| Compound | Space group | Case | Functional | Remark | Result |
|---|---|---|---|---|---|
| amorphous Ga-Zn-O with Ga:Zn = 5:1 | - | O atom (bonded to 2 Ga and 1 Zn; 3.06 Å from the defect) at an O vacancy holding one H (charge +1; as H on metal; the missing O was bonded to 2 Ga and 1 Zn; nearest metals Ga at 2.0 Å, Ga at 2.0 Å, Zn at 2.6 Å, Ga at 3.1 Å and Ga at 3.3 Å) | DFT-r2SCAN | not checked against measurements; a learned potential made the glass; without the cell's charged background, about 0.2 eV higher per unit of positive charge; with the core hole its sign may differ | initial-state O 1s binding-energy shift (relative to its element's mean in the defect-free film) 0.46 eV; initial-state O 1s binding-energy shift (relative to the same atom without the defect) 0.36 eV |
| V_O with added N near the a-ZrO₂/a-Al₂O₃ interface | - | 0.1 Å from interface 1 on the amorphous Al₂O₃ side | TASK | one site in one model; a metastable level in HSE06; the defect moves or rebonds away from this site; includes a wider rearrangement of the stack; its depth differs with its charge; the same calculation in HSE06 missed its lab check | transition level above valence band of amorphous ZrO2 (+3/+2) 0.64 eV; transition level above valence band of amorphous ZrO2 (+2/+1) 1.16 eV |
| gaseous Re(O)Me | - | name: methyloxorhenium | binary-encounter-Bethe (BEB) theory on G0W0 levels//ωB97X-D3(BJ) | not checked against measurements | electron-impact ionization rate coefficient (Maxwellian electrons, kT = 2 eV) 6.4e-16 m³/s; electron-impact ionization rate coefficient (Maxwellian electrons, kT = 3 eV) 3.8e-15 m³/s; electron-impact ionization rate coefficient (Maxwellian electrons, kT = 5 eV) 2e-14 m³/s; electron-impact ionization rate coefficient (Maxwellian electrons, kT = 10 eV) 8.7e-14 m³/s |
| clean Si(001)-2×1, strained by −1.5% in its plane | - | neutral As atom on Si's site, 2.29 nm² cell | HSE06-D3(BJ)//r²SCAN+rVV10 | a carrier lies partly on the slab's underside; its electronic state is in doubt; its k-points omit Γ, so the gap may be too wide | calculated gap of the thin slab with its surface states (with As in the third atomic layer (between the dimer rows)) 0.19 eV; highest occupied level of the slab (with As in the third atomic layer (between the dimer rows), relative to vacuum) -4.68 eV; lowest unoccupied level of the slab (with As in the third atomic layer (between the dimer rows), relative to vacuum) -4.50 eV; calculated gap of the thin slab with its surface states (with As in the third atomic layer (under a dimer row)) 0.31 eV; highest occupied level of the slab (with As in the third atomic layer (under a dimer row), relative to vacuum) -4.79 eV; lowest unoccupied level of the slab (with As in the third atomic layer (under a dimer row), relative to vacuum) -4.48 eV |
| amorphous Ga-Zn-O with Ga:Zn = 1:1 | - | O atom (bonded to 2 Ga and 2 Zn; to 2 Ga and 1 Zn without the defect; 2.81 Å from the defect) at an O vacancy (charge +2; the missing O was bonded to 4 Zn; nearest metals Zn at 1.8 Å, Zn at 2.1 Å, Zn at 2.4 Å, Zn at 2.5 Å and Ga at 3.0 Å) | DFT-r2SCAN | not checked against measurements; a learned potential made the glass; without the cell's charged background, about 0.2 eV higher per unit of positive charge; with the core hole its sign may differ | initial-state O 1s binding-energy shift (relative to its element's mean in the defect-free film) 0.35 eV; initial-state O 1s binding-energy shift (relative to the same atom without the defect) 0.45 eV |
| N₂O* → NO* + N* step on the (0001) facet of Ru precovered with 1.3 hfac per nm² | - | 1.59 nm² cell, hfac: hexafluoroacetylacetonate | r²SCAN+rVV10//rev-vdW-DF2 | the same calculation in rev-vdW-DF2 missed its lab check on clean surfaces' barriers; the clean surface's cell may differ in width | energy of the transition state less that on the clean surface, both relative to the gas 0.09 eV |
| ZnMgSe₂ | P4̄m2 | Ta_Mg defect, ordered compound, μi set to the pure elements | r²SCAN+rVV10 with HSE06 band edges | not checked against measurements | formation energy with Fermi level in mid gap 3.38 eV; most stable charge with Fermi level in mid gap 1 e |
| ferroelectric TaLiO₃ | - | Br_O defect | r²SCAN with HSE06 band edges | this method missed its lab check on levels | zero phonon line (electron capture at charge +3) 3.87 eV; relaxation energy (electron capture at charge +3) 2.38 eV; mean phonon energy (electron capture at charge +3) 58 meV; lower bound on the Huang Rhys factor (electron capture at charge +3) 41.3; classical barrier to nonradiative capture (electron capture at charge +3) 0.23 eV; emission width at 300 K (electron capture at charge +3) 0.97 eV |
| NiSi₂ | Fm3̄m | Cd_Ni defect | optB86b-vdW on r²SCAN geometries | not checked against measurements | solution energy (against bulk Cd and bulk Ni) 4.64 eV |
| adsorbate-free β-phase Mo₂N(001) | - | ordered monolayer of the amine C8H19N (R-NH2 → RNH2*, R = octyl), packing density 3.69 molecules/nm², 2 per supercell | optB88-vdW on rev-vdW-DF2 geometries | not checked against measurements; r2SCAN+rVV10's magnetism here may be an artefact; noisy by about 0.05 eV | work function of the uncoated surface 4.15 eV |
| cubic La₂O₃ | - | Al_La defect, Wyckoff 24d, CN = 6 (O), d_avg = 2.45 Å | DFT-HSE06 | the carriers may be the host's own; r2SCAN misplaces the host's 4f levels; a charge may not be stable; the host's gap may be too narrow | transition level above valence band (+2/0) 1.29 eV; transition level below conduction band (+2/0) 3.65 eV |
| La on Ti's site in a stack of amorphous HfO₂ between TiN(001) electrodes | - | d = 0.7 Å from the electrode's outermost plane, interface 1, 5 N + 1 O coordination, 8.6×10¹³ cm^-2 | DFT-HSE06 | one site in one model | Bader charge of the La atom 1.94 e |